First-principles data

compound & space group & system & functional & magnetization M [μB/atom] \\
\hline
cubic MnFeAl$_2$ & #225 & (110) facet, t$_{film}$ = 6.1 Å & WC & 1.03 \\